Calculated properties

With LDA, we obtain for orthorhombic CsRb3Pd2H4 in Amm2, orthorhombic a mixing energy relative to Cs2PdH2 and Rb2PdH2 in the I4/mmm structure of 5.601 meV per atom.